According to HISS, interstitial F atom in the vicinity of the a-Al₂O₃/a-InGaZn₄O₇ interface (0.1 Å from interface 1 in a-Al₂O₃, coordinated by 1 Al and 1 Zn in the +1 charge state and by 2 Al in the -1 charge state) (remark: one site in one model; a metastable level in HSE06; includes a wider rearrangement of the stack; involves a charge at which the stack's own anions bond to each other; the defect moves or rebonds away from this site; not converged with the cell's size; the same calculation in HSE06 missed its lab check) has a (+1/0) charge transition level above the a-InGaZn₄O₇ VBM of 1.46 eV.

At the ωB97M(2) with measured sublimation enthalpies level, the reaction Rh(MeCp)(chd)(g) + 12 HCOOH(g) → Rh(s) + C6H6(g) + 18 CO(g) + 21/2 H2(g) + 6 H2O(g) (chd: 1,3-cyclohexadiene) (remark: the same calculation in ωB97M-V missed its lab check) shows a reaction enthalpy ΔH at T = 298 K of 10.80 eV.

At the ωB97M-V/SMD//B3LYP-D4 level, the first intermediate in the aqueous cleavage of the Zr-N bond of ZrF3-NH2 (a cluster model of the oxidised surface of a nitride of Zr) by HF2⁻ (3 further explicit waters, etchant at 1 mol/L, a path on which the metal first binds the new group; at this point: with the bond whole and a new group other than water on the metal) shows a Wiberg bond order between the central Zr and the leaving N of 0.34, an intrinsic atomic orbital (IAO) charge on the Zr center of 1.89 e, a q_IAO(leaving N) of -0.81 e and a Wiberg bond index of the newly formed Zr–O bond of 0.47.

According to ωB97M-V/C-PCM//B3LYP-D4, Si–O bond cleavage in SiF₃-OSi(OH)₃ (a cluster model of SiO₂) by F⁻ in aqueous solution (explicit solvation by 4 further H2O, 1 mol dm⁻³ etchant, by an associative mechanism) (remark: this method missed its lab check; in ωB97M-V/SMD it lies below a neighboring minimum, so is no barrier from that side) has a G(TS3, 2 H transfers) − ΣG(isolated reactants) at 25 °C of -7.8 kJ/mol and a relative Gibbs energy of TS4 (hydrogen transfer, 25 °C, separated reactants taken as zero) of -14.1 kJ/mol.

At the optB88-vdW//rev-vdW-DF2 level, the reaction Pt(CH3)3(Cp)* → Pt(CH2)(CH3)2(Cp)* + H* on Si-terminated PtSi(011) (axes b < a < c) precovered with 3.8 N(CH3)2 per nm² (lateral cell area: 1.58 nm²) (remark: the same calculation in rev-vdW-DF2 missed its lab check on clean surfaces' barriers; it binds differently on the clean surface) shows an ETS(covered) − ETS(clean), both relative to the gas phase of 0.64 eV.

At the RPBE level, an O vacancy near the nitrided SiO₂/4H-SiC interface (polar faces) (0.6 Å into the amorphous SiO2 from interface 2, the C face, (000-1), of 4H-SiC against nitrided SiO2, total charge 0, reaction: Si-C + H2O → Si-OH + H-C) (remark: one path at one site in one model; an end point may not be fully relaxed; may include a change elsewhere in the stack; the path dips below its start; not checked against measurements) shows a ΔEIS vs. neutral site + H₂O(g) of 1.20 eV.

At the HSE06 on r²SCAN geometries level, a Zn atom (bonded to 4 O; to 5 O without the defect; 3.71 Å from the defect) at an O vacancy holding one H (charge +1; as H on metal; the missing O was bonded to 2 In and 2 Zn; nearest metals Zn at 1.9 Å, In at 2.0 Å, Zn at 2.3 Å, In at 2.4 Å and Zn at 3.3 Å) in amorphous indium zinc oxide with an atomic In:Zn ratio of 1:2 (remark: such values missed their lab check; a learned potential made the glass) shows a ⁶⁷Zn NMR quadrupolar coupling parameter C_Q of 14.5 MHz.

At the r²SCAN+rVV10 level, Nb4 cluster on Mo(110) (lowest-energy 3D or upright configuration) shows a shortest Nb-Nb distance in the cluster of 2.41 Å, a shortest bond length to surface Mo of 2.62 Å, a sum of the Bader charges of the cluster atoms of 0.85 e, a net Hirshfeld spin moment of the cluster of 0.0 Bohr magnetons and an adhesion energy of the cluster to the support, without cluster relaxation energy (positive = attractive) of 13.15 eV.

According to B3LYP-D4/C-PCM, the second transition state in the aqueous cleavage of the W-N bond of WO2(OH)-NHWO2OH (a cluster model of the oxidised surface of a nitride of W) by HF with H3O⁺ (3 further explicit waters, etchant at 1 mol/L, its parts already together, a path on which the metal first binds the new group; at this point: W-N breaks) has a tungsten–nitrogen separation along the bond to the leaving group of 2.940 Å and a magnitude of the unstable-mode frequency of 44 cm⁻¹.

At the RPBE//rev-vdW-DF2 level, the reaction Si3H8* → SiH3SiH2* + SiH3* on Co/Si-terminated CoSi(100) precovered with 3.4 CH2CHCH2 per nm² (1.17 nm² cell) (remark: not checked against measurements; the layer rearranges into a higher form than its reference, and a lower one may exist; it may split as it lands) shows a reaction energy with each species adsorbed separately of -0.11 eV.

At the r2SCAN level, hydrogen interstitial (H_i) in amorphous SnO₂ (156-atom supercell, sample 2) (remark: a learned potential made the glass; not checked against measurements; the RPA puts such levels lower in energy) shows a depth of the (+1/-1) level below the conduction band edge with each charge state at its most stable site and only the hydride counted at -1 of -1.42 eV and an Ec − E(+1/-1), lowest-energy site for each charge state of -0.71 eV.

According to HSE06, the complex formed by tin substituting for hafnium and copper at an interstitial site in baddeleyite-type hafnium oxide (charge +2, spin 1/2, about C1 symmetry, nucleus: Sn with 7 O at 2.03 to 2.37 Å and 1 Cu at 2.53 Å, part of the defect, 2.53 Å from the atom with the most spin) has a local spin population from Voronoi analysis of -0.003 electrons, a l = 0 projected spin population in the atom's PAW sphere of -0.001 electrons, a p contribution to the site's PAW-sphere spin magnetisation of -0.002 electrons and an integrated d spin density inside the atomic PAW sphere of -0.001 electrons.

According to RPBE, a Ge dangling bond (backed by two Si and one Ge) near the interface of SiO2 on relaxed Si0.5Ge0.5(001) (1.4 Å into the Si0.5Ge0.5 from interface 1, total charge 0, reaction: Ge• + HF → Ge-F + H) (remark: one path at one site in one model; not checked against measurements) has a reaction energy at infinite separation of reactants and products of 1.72 eV.

At the PBEsol level, the band of the torsion of OH bonded to Si (one mode per cell) at the reacting site after the step O-HfCl3* + iPrOH → O-HfCl2(OiPr)* + HCl (earlier: HfCl4 binds at O-H and loses Cl as HCl) on α-cristobalite SiO2(101) with 4.9 single silanols per nm² (1.6 nm² cell) (remark: not checked against measurements; another conformer than in r2SCAN+rVV10; the product may have lower forms; rough, from few k-points) shows a total in-plane IR intensity per cell (both components added) of 69 km/mol.

According to rev-vdW-DF2, the reaction SiH3Cl* → SiH2Cl* + H* on Si-terminated tetragonal MoSi2(112) precovered with 3.6 (Cp) per nm² (lateral cell area: 1.65 nm²) (remark: the layer rearranges into a higher form than its reference, and a lower one may exist; the search may have missed a lower arrangement of the layer) has a transition-state Si–H bond length for the bond being broken of 1.82 Å, a magnitude of the imaginary frequency at the transition state in the rigid-slab approximation of 173 cm⁻¹, a net Bader charge of the adsorbate at the transition state of -0.51 e and a ZPE correction to Ea,fwd of -0.07 eV.

At the r²SCAN on HSE06 geometries level, the complex formed by phosphorus substituting for carbon and titanium substituting for silicon in 4H-silicon carbide (4H polytype, charge 0, spin 1/2, on the quasi-cubic site of C and the quasi-cubic site of Si, about Cs symmetry, nucleus: Si with 3 C at 1.86 to 1.87 Å and 1 P at 2.15 Å, 3.76 Å from the atom with the most spin, mean of 2 alike) (remark: not fully relaxed) shows a local spin population from Voronoi analysis of 0.015 electrons.

At the HSE06 level, C on O's site next to Ge on Ga's site in beta-Ga2O3 in C2/m (charge 0, spin 1/2, on the Ga site with 4 O at a mean 1.84 Å and the O site with 3 Ga at a mean 1.87 Å, about C1 symmetry, nucleus: Ga with 3 O at 1.85 to 1.90 Å and 1 C at 1.89 Å, 1.89 Å from the atom with the most spin) (remark: the isotropic part lacks core polarization) shows a Fermi contact term for ⁶⁹Ga of -170 MHz and a ⁶⁹Ga anisotropic hyperfine parameter b (A∥ = a + 2b) of 5.43 MHz.

According to r²SCAN on r²SCAN+rVV10 geometries, reacted CF3COOH (split into C2F3O2 (on Zr) and H (on O)) on bare monoclinic ZrO2(-111) (coverage 0.75 per nm²) (remark: other products may be lower) has a vacuum level with the adsorbate relative to that of the adsorbate-free surface of 0.23 eV.

According to optB88-vdW on rev-vdW-DF2 geometries, an ordered monolayer of the sulfonic acid C10H5F17O3S (R-SO3H → RSO3* + ½ H2, R = 1H,1H,2H,2H-perfluorodecyl) on clean Ru(0001) (1-molecule cell, 2.65 molecules/nm²) (remark: not checked against measurements; noisy by about 0.05 eV) has a surface work function prior to functionalisation of 5.33 eV.

According to r2SCAN, Hf on Zr's site in ZrB2 in P6/mmm has a Bader charge on Hf of 1.70 e, an atomic magnetic moment of hafnium of 0 Bohr magnetons, a defect relaxation volume of -1.2 Å3, a d_min(Hf-B) of 2.54 Å and a d_min(Hf-Zr) of 3.17 Å.

At the HSE06 level, K on Zr's site in HfZrO4 in P21 (an ordered alloy) (remark: the carriers may be the host's own; a charge may not be stable; the host's gap may be too narrow) shows a (3+/+) CTL above the VBM of 0.74 eV and a (3+/+) CTL below the CBM of 5.00 eV.

According to r2SCAN, an O atom (neighbours Ga at 1.97 Å (which has 6 O), In at 2.14 Å (6 O), In at 2.23 Å (6 O), In at 2.47 Å (5 O); 3.54 Å from the defect) at an O vacancy holding one H (charge -1; as H on metal; the missing O was bonded to 3 In and 1 Ga; nearest metals Ga at 1.7 Å, In at 2.0 Å, In at 2.4 Å, In at 2.7 Å and In at 2.9 Å) in amorphous indium gallium oxide with an atomic In:Ga ratio of 1:1 (remark: not checked against measurements; a learned potential made the glass; the structure isn't a minimum in HSE06; it may ionize in a larger cell; metals trap two of the electrons, and in HSE06 such forms are almost never as stable as charge +1; without the cell's charged background, about 0.2 eV higher per unit of positive charge; with the core hole its sign may differ) has an O 1s binding energy shift without final-state effects, relative to the O average in the defect-free film of -0.54 eV and a change in the atom's initial-state O 1s binding energy on introducing the defect of -0.36 eV.

According to TASK on r²SCAN geometries, F-43m ZnSe containing 6.9×10²⁰ cm⁻³ of Br_Se defects (3.12% of Se sites) (periodically doped with neutral impurities, r2SCAN cell parameters from before doping, excluding SOC) (remark: not checked against measurements; the sampled k-points may miss some valleys) has a Fermi level relative to the conduction band minimum of the undoped host at the same electron concentration with a jellium background of 1.044 eV.

According to PBEsol at r²SCAN's lattice, the complex formed by gallium substituting for aluminum and silicon substituting for aluminum in wurtzite aluminum nitride (charge +1, C1 symmetry, atom: the defect's Si, with 4 N as neighbours) has a highest single-atom vibrational wavenumber with all other atoms frozen of 550 cm⁻¹.